A gallium dopant on a magnesium site (site 1 of 2) in Mg$_{3}$Pb$_{5}$S$_{8}$ [Amm2, no. 38] (1/6 substitution) was studied in LAK (remark: doubtful: it includes the strain energy of another functional's geometry), where its substitution energy E$_{sub}$ equals 2.59 eV. A lead dopant on a silver site (next to 8 Ag, 2 Al and 2 In) in ordered Ag$_{3}$In$_{0.5}$Al$_{0.5}$ [P4/mmm, no. 123] (1/24 substitution) was studied in OFR2 (remark: doubtful: it includes the strain energy of another functional's geometry), where its substitution energy E$_{sub}$ equals 0.86 eV. Cu substituting for Rh in V4Rh4Co [I4/mmm] (1 in 12) was studied in SG4 (remark: doubtful: it includes the strain energy of another functional's geometry), where its substitution energy E$_{sub}$ equals 1.03 eV. Within DFT (PBEsol), a zirconium dopant on a zinc site (site 2 of 2) in 4H-zinc sulfide (1/16 substitution) is found to have a substitution energy E$_{sub}$ of 1.29 eV. A titanium dopant on a cadmium site in CdIn$_{2}$O$_{4}$ (cadmium indate) [I4$_{1}$/amd, no. 141] (1/4 substitution) was studied in r²SCAN+D3(BJ)-ATM, where its substitution energy E$_{sub}$ equals -2.38 eV. An antimony dopant on a germanium site (next to 4 Ir and 2 Pt) in Ir$_{3}$PtGe$_{4}$ [Pm, no. 6] (1/16 substitution) was studied in r2SCAN meta-GGA, where its substitution energy E$_{sub}$ equals 0.32 eV. Within r2SCAN meta-GGA, As substituting for Si (site 3 of 3) in La2MnIr3Si4 [C222] (1 in 12) (remark: doubtful: it includes the strain energy of another functional's geometry) is found to have a substitution energy E$_{sub}$ of -0.22 eV. Within optB88-vdW, Sb substituting for Ge in cubic antiperovskite Ca3GeO [Pm-3m] (1 in 8) (remark: doubtful: it includes the strain energy of another functional's geometry) is found to have a substitution energy E$_{sub}$ of -0.67 eV. An aluminum dopant on a boron site (site 2 of 2) in HgB$_{4}$O$_{7}$ (mercury tetraborate) [Pmn2$_{1}$, no. 31] (1/16 substitution) was studied in PET-OMAD-S (machine-learned potential), where its substitution energy E$_{sub}$ equals -0.34 eV. A mercury dopant on an indium site (site 1 of 5) in ordered BaIn$_{3.5}$Al$_{0.5}$ [C222, no. 21] (1/21 substitution) was studied in r²SCAN+SOC (remark: doubtful: it includes the strain energy of another functional's geometry), where its substitution energy E$_{sub}$ equals -0.03 eV. Ga substituting for Al in BaAl [R-3m] (1 in 14) was studied in PET-OMAD-S (machine-learned potential), where its substitution energy E$_{sub}$ equals -0.42 eV. Within BEEF-vdW, a cadmium dopant on a gallium site in In$_{2}$GaSb$_{3}$ [P2$_{1}$, no. 4] (1/4 substitution) (remark: doubtful: it includes the strain energy of another functional's geometry) is found to have a substitution energy E$_{sub}$ of 0.54 eV. Within BEEF-vdW, a carbon dopant on a phosphorus site in Ba$_{5}$Bi$_{2}$P [P-1, no. 2] (1/4 substitution) (remark: doubtful: it includes the strain energy of another functional's geometry) is found to have a substitution energy E$_{sub}$ of 4.17 eV. Within DFT-LDA, a tin dopant on a platinum site in tetragonal platinum(II) sulfide (1/16 substitution) (remark: doubtful: it includes the strain energy of another functional's geometry) is found to have a substitution energy E$_{sub}$ of 0.52 eV. Within DFT-LDA, a bismuth dopant on a tantalum site (site 1 of 2) in SrTa$_{4}$O$_{11}$ [P6$_{3}$22, no. 182] (1/8 substitution) (remark: doubtful: it includes the strain energy of another functional's geometry) is found to have a substitution energy E$_{sub}$ of 7.77 eV. Within r²SCAN-L, a bismuth dopant on an antimony site in Ga$_{5}$AlAs$_{5}$Sb [Cm, no. 8] (1/4 substitution) (remark: doubtful: it includes the strain energy of another functional's geometry) is found to have a substitution energy E$_{sub}$ of 0.66 eV. Within HSE06 hybrid DFT, a gold dopant on a magnesium site in layered hexagonal MgMoN$_{2}$ (1/8 substitution) (remark: doubtful: it includes the strain energy of another functional's geometry) is found to have a substitution energy E$_{sub}$ of 7.54 eV. Within DFT (PBEsol), a tungsten dopant on a silver site in Ti$_{2}$Ag [I4/mmm, no. 139] (1/9 substitution) is found to have a substitution energy E$_{sub}$ of 0.92 eV. Within SG4, Si substituting for Ga (next to 12 Ga) in HfGa7 [Fm-3m] (1 in 28) (remark: doubtful: it includes the strain energy of another functional's geometry) is found to have a substitution energy E$_{sub}$ of 0.55 eV. Within DFT (PBEsol), a germanium dopant on an antimony site (4-fold site) in Sr$_{2}$Ag$_{4}$BiSb$_{3}$ [P-4m2, no. 115] (1/12 substitution) (remark: doubtful) is found to have a substitution energy E$_{sub}$ of 0.19 eV. O substituting for N (site 4 of 4) in Ta7NbN8 [C2] (1 in 24) was studied in r²SCAN+D3(BJ), where its substitution energy E$_{sub}$ equals -0.61 eV. Within HSE06+D3(BJ), a cadmium dopant on a germanium site in GeS$_{2}$ (germanium disulfide) [P4$_{2}$/nmc, no. 137] (1/8 substitution) (remark: doubtful: it includes the strain energy of another functional's geometry) is found to have a substitution energy E$_{sub}$ of 2.86 eV. Sb substituting for Sn in PtPd9Sn2 [P4/mmm] (1 in 8) was studied in DFT (PBEsol), where its substitution energy E$_{sub}$ equals 0.43 eV. Within DFT (PBEsol), a rhenium dopant on a germanium site in CuAl2-type iron digermanide (1/16 substitution) is found to have a substitution energy E$_{sub}$ of 1.69 eV.